Computed values

When Mn₂GeO₅ (C2/c) is calculated with r2SCAN+U, the altermagnetic (AM) stabilisation energy ΔE = min(E_non-AM) − min(EAM) is -18.3 meV per magnetic atom.